r²SCAN+rVV10 predicts that BaHoCuTe3 (space group Cmcm) has an electrons per atom (filled shells, Ba 5p) of 6.0, a band centre from the valence band top (filled shells, Ba 5p) of -13.73 eV, an electrons per atom (filled shells, Ho 5d) of 2.0, an electrons per atom (filled shells, Cu 3d) of 9.8, a band centre from the valence band top (filled shells, Cu 3d) of -2.22 eV and an electrons per atom (filled shells, Te 5s) of 1.8.